Calculated properties

Formula & Symmetry & System & Method & Remark & Result \\
\hline
NiPtSi$_2$ & Pmc2$_1$ & - & PBE & - & density of states at the Fermi level 0.240 states/eV per atom \\
GaTlTeS & R3m & two-dimensional crystal, layer count 2 & LDA & - & density of states at the Fermi level 0.252 states/eV per atom \\
SbGaSe$_2$Te & R3m & two-dimensional crystal, layer count 3 & LDA & - & density of states at the Fermi level 0.147 states/eV per atom \\
(0 0 1) fcc Ni surface & - & t$_{film}$ = 5.3 Å & r2SCAN & doubtful & density of states at the Fermi level 1.347 states/eV per atom \\
(0 1 0) TiHfGe$_2$ surface & P2$_1$/m & t$_{film}$ = 11.4 Å & LDA (VWN) & - & density of states at the Fermi level 0.544 states/eV per atom \\
SnTiSe$_4$ & P2/m & two-dimensional crystal, layer count 4 & LDA & - & density of states at the Fermi level 0.297 states/eV per atom \\
CoFe & - & (110) film, about 12 Å thick & PBE & - & density of states at the Fermi level 0.591 states/eV per atom; spin polarisation near the Fermi level -43.81 %; largest spin moment on one atom 2.899 μB \\
δ-WN & P-6m2 & (11-20) surface, 10.0 Å film & PW91 & - & density of states at the Fermi level 0.354 states/eV per atom \\
VCoCu & Imm2 & (010) surface, 7.0 Å film & PBEsol & - & density of states at the Fermi level 1.342 states/eV per atom \\
CuSnO$_2$ & P4mm & two-dimensional crystal, 1L & LDA & doubtful & density of states at the Fermi level 0.247 states/eV per atom \\
tetragonal MoSi$_2$ & - & - & LDA & - & density of states at the Fermi level 0.084 states/eV per atom \\
WGeSi & - & film, in (110) orientation,, thickness ≈ 14 Å, Pt substituted for the outermost Ge & r2SCAN & - & density of states at the Fermi level 0.352 states/eV per atom \\
(11$\bar{2}$0) WC-type MoN surface & P$\bar{6}$m2 & t$_{film}$ = 8.5 Å & PBEsol & - & density of states at the Fermi level 0.707 states/eV per atom \\
(0 1 0) Ti$_2$FeS$_2$Se$_2$ surface & C2/m & t$_{film}$ = 8.4 Å & PBEsol & doubtful & density of states at the Fermi level 0.752 states/eV per atom \\
(0 1 0) CuW surface & Cmme & t$_{film}$ = 8.2 Å & LDA & doubtful & density of states at the Fermi level 0.704 states/eV per atom \\
(1 0 0) NiCoB$_2$ surface & Pmn2$_1$ & t$_{film}$ = 7.4 Å & r²SCAN+rVV10 & - & density of states at the Fermi level 0.618 states/eV per atom \\